Calculated properties

At the TASK level, O vacancy close to the Si(001)/HfO2 interface (5.2 Å into amorphous HfO2 from interface 2, the lower (001) face of Si against HfO2, site bonded to 3 Hf) (remark: one site in one model; one charge is only metastable; the glass itself may hold the carrier; the same calculation in HSE06 missed its lab check) shows a transition level above valence band of Si (+1/0) of 1.06 eV.
According to HISS, near-interface H interstitial in SiO2/Si(110) (amorphous SiO2 layer, 5.2 Å away from interface 2, bonded to 1 oxygen when the charge is +1 and to 1 silicon when it is -1) (remark: one site in one model; one charge is only metastable; a lower state of another sort isn't counted; its depth differs with its charge; the same calculation in HSE06 missed its lab check) has a transition level above valence band of Si (+1/0) of 2.11 eV.
At the TASK level, a silicon dangling bond with three silicon back bonds near the interface of aluminum-doped HfO2 on SiO2/Si(001) (0.7 Å deep in Si, interface 1, top SiO2/Si(001) interface) (remark: one site in one model; one charge is only metastable; the same calculation in HSE06 failed its lab check) shows a transition level above valence band of Si (+1/0) of -0.29 eV.
At the TASK level, near-interface H interstitial in Si3N4/Si(001) (amorphous Si3N4 layer, 4.3 Å away from interface 2, bonded to 1 nitrogen when the charge is +1 and to 1 silicon when it is -1) (remark: one site in one model; one charge is only metastable; the same calculation in HSE06 missed its lab check) shows a transition level above valence band of Si (+1/0) of 2.54 eV and a transition level above valence band of Si (0/-1) of -1.14 eV.
According to hybrid DFT (HSE06), a Si vacancy defect near the (001) Si/Si4O5N2 interface (5.0 Å on the Si side of interface 2, site bonded to 4 Si atoms) (remark: one site in one model; the defect moves or rebonds away from this site; a nearby site is lower; a lower state of another sort isn't counted; this method missed its lab check) has a transition level above valence band of Si (0/-1) of 0.57 eV, a transition level below conduction band of Si (0/-1) of 0.56 eV, a transition level above valence band of amorphous Si4O5N2 (0/-1) of 2.76 eV and a transition level below conduction band of amorphous Si4O5N2 (0/-1) of 3.24 eV.